Calculated properties

Mo(C2H5)F4* → MoF4* + C2H5* on Mo(110) was studied in RPBE//rev-vdW-DF2 (remark: DFT didn't follow the whole path), where its activation energy from the adsorbed reactant equals 0.15 eV.